Calculated properties

formula, space group, theory, result
rhombohedral La2TeS, No. 166, r2SCAN, DOS near E_F (about ±0.2 eV) 0.344 states/eV per atom; average Fermi velocity 3.714 10⁵ m/s
orthorhombic Ti2MoGe6, No. 21, AM05, DOS near E_F (about ±0.2 eV) 0.336 states/eV per atom